## Nb2Cr3Al intermetallic (space group R-3m, no. 166)
DFT (r2SCAN) results
Drude plasma energy ħΩ_p: 4.16 eV
√⟨v_F²⟩: 4.14 ×10⁵ m/s
ρ0λ product: 12.2 ×10⁻¹⁶ Ω m²
smallest intraband plasma frequency: 3.76 eV
largest principal plasma frequency: 4.35 eV
electrical resistivity times electron mean free path (ρ·λ) for transport along the best axis: 11.1 ×10⁻¹⁶ Ω m²

## Ca5Ge3F (space group I4/mcm, no. 140)
DFT (r2SCAN) results
avg. Bader charge (Ca): 1.37 e
avg. Bader charge (Ge): -1.99 e
avg. Bader charge (F): -0.91 e

## barium silver americium selenide BaAgAmSe3 (space group Cmcm, no. 63)
r²SCAN+rVV10 results
magnitude of the Am spin magnetic moment with spin-orbit coupling: 5.81 Bohr magnetons
total spin magnetization with SOC: 5.86 μB per formula unit

## UMoO6 (space group P21/c)
DFT (r2SCAN) results
O 2p electron count per atom (filled states): 4.6
oxygen 2p band centre (filled states only, valence band top at zero): -2.04 eV

## ZrAu2Zn6 intermetallic (space group C2/m, no. 12)
DFT (r2SCAN) results
ΔHf: -0.21 eV per atom

## C10H7N5O2 (space group Cc, no. 9)
r²SCAN+SOC results
spin splitting of the valence band: 0.00 meV
spin-splitting energy ΔE (CB): 0.00 meV

## cesium lead chromium fluoride CsPbCrF6 (space group Imma, no. 74)
r²SCAN+U results
shortest Cr–F distance: 1.90 Å
shortest Pb–F distance: 2.39 Å
shortest Cs–F distance: 2.98 Å

## Na3Sr3BiSb2 (space group P-62m)
r²SCAN+SOC results
spin splitting of the valence band: 0.00 meV
spin-splitting energy ΔE (CB): 0.00 meV

## Ca3NiPt8 (space group R-3m)
DFT (r2SCAN) results
Drude plasma energy ħΩ_p: 3.60 eV
√⟨v_F²⟩: 3.94 ×10⁵ m/s
ρ0λ product: 16.8 ×10⁻¹⁶ Ω m²
smallest intraband plasma frequency: 2.30 eV
largest principal plasma frequency: 4.10 eV
electrical resistivity times electron mean free path (ρ·λ) for transport along the best axis: 13.4 ×10⁻¹⁶ Ω m²

## CoGa2Se4 (space group P-3m1)
r²SCAN+rVV10 results
net magnetic moment μ: 0.14 Bohr magnetons per atom

## potassium copper sulfide KCuS (space group Pnma, no. 62)
r²SCAN+rVV10 results
compression modulus: 20 GPa

## Pd12Cu3Sn intermetallic (space group P4/mmm, no. 123)
DFT (r2SCAN) results
imaginary part of the interband dielectric function at 3 eV: 9.8
imaginary part of the interband dielectric function at 5 eV: 6.1

## Ba5Au6 (space group Cmmm)
DFT (r2SCAN) results
ρ × λ (worst axis): 49.2 ×10⁻¹⁶ Ω m²

## CuC10N2H8Cl4 (space group P-1, no. 2)
r²SCAN+rVV10 results
C44: 10.7 GPa
C55: 6.2 GPa
C66: 6.1 GPa
C14: -1.1 GPa
C15: -0.3 GPa
C16: -0.7 GPa

## barium platinum silicide BaPt4Si4 (space group I4/m, no. 87)
DFT (r2SCAN) results
ΔHf: -0.88 eV per atom

## Y3TiO5(OH)3 (space group P21/m, no. 11)
r²SCAN shifted to the HSE06 gap results
RI at 589 nm (along b): 1.90
refractive index for 589 nm light polarised at an angle of 33° to the a-axis: 1.91
refractive index at 589 nm at 18° to the c axis: 1.92